Calculated properties

At the r2SCAN0 level, F42Pd7SrZn6 in R-3 shows a net spin moment of 0.00 μB/atom.

At the r2SCAN level, TiTaS in P4/nmm shows a net spin moment of 0.00 μB/atom.